Task: estimate the DFT-HSE06 result for Al2AgPtTi2 (space group P-6m2, No. 187).
Answer: average DOS within approximately ±0.2 eV of the Fermi level 0.574 states/eV per atom

Q: What does PET-OMAD-S (machine-learned potential) give for Sn2HgPbSe4 (space group Cccm, No. 66)?
A: The ΔE_f is -0.38 eV/atom.

Task: estimate the DFT-HSE06 result for Ge substituting for Pd in B2 PdAl (space group Pm-3m) (1 in 16).
Answer: average DOS within approximately ±0.4 eV of the Fermi level 0.244 states/eV per atom

Task: estimate the PET-OMat-S (machine-learned potential) result for InAgCu2Ba (space group I4mm, No. 107).
Answer: volume per atom 23.7 Å^3/atom

Task: estimate the DFT-HSE06 result for In2BPAs2(100) surface (space group Imm2, No. 44) (7.6-Å-thick slab).
Answer: VBM depth below vacuum 4.68 eV

Task: estimate the LAK result for the (10-10) surface of Pb4Cd2Se5Te (space group P-3m1) (7.4 Å film).
Answer: VBM depth below vacuum 4.92 eV

Q: What does MACE-MPA-0 (machine-learned potential) give for a Se atom occupying a Te lattice site in Hf3S5Te (space group P3m1, No. 156) (site fraction 1/4) (remark: doubtful: it includes the strain energy of another functional's geometry)?
A: The energy of substitution is -0.87 eV.

Task: estimate the DFT-HSE06 result for a Sb atom occupying a Si lattice site in Pt3Si (space group C2/m, No. 12) (site fraction 1/8).
Answer: energy of substitution 1.80 eV

Task: estimate the Stillinger-Weber (force field) result for ordered Zn0.5Cd0.5S0.25Te0.75 (space group Cmm2, No. 35).
Answer: volume per atom 28.6 Å^3/atom

Q: What does MS-B86bl give for a 2D sheet of ReWS2Se2 (space group Cm, No. 8) (2 ML)?
A: The average DOS within approximately ±0.2 eV of the Fermi level is 0.456 states/eV per atom.

Task: estimate the DFT-PBEsol result for Mn substituting for Li in KLi2As (space group Pmmn) (1 in 32).
Answer: energy of substitution 1.97 eV

Q: What does EV93 give for the (101) surface of TaV5W4 (space group P4/mmm) (9.0 Å film)?
A: The average DOS within approximately ±0.2 eV of the Fermi level is 1.027 states/eV per atom.

Task: estimate the DFT (LDA) result for PdCoFe2 (space group P4/mmm, No. 123).
Answer: average DOS within approximately ±0.4 eV of the Fermi level 0.986 states/eV per atom, spin polarization near the Fermi level -57.68 % and max. atomic spin moment m_s 2.854 μ_B

Q: What does DFT-HSE06 give for a P atom occupying a S lattice site (next to 6 Y) in Y2SrS3 (space group P-3m1, No. 164) (site fraction 1/12)?
A: The energy of substitution is 0.20 eV.

Q: What does r2SCAN+rVV10 give for Ti3Pb2O8 (space group C2/m, No. 12)?
A: The volume per atom is 13.6 Å^3/atom.

Q: What does r2SCAN+rVV10 give for ZnCo3(11-20) surface (space group P-6m2, No. 187) (5.0-Å-thick slab)?
A: The work function Φ is 4.51 eV.